crystal	space group	method	net magnetic moment μ [μB/atom]
Cd2SnGeN4	I-4	r2SCAN+rVV10	0.00
Ti5C4N	Cmcm	r2SCAN meta-GGA	0.00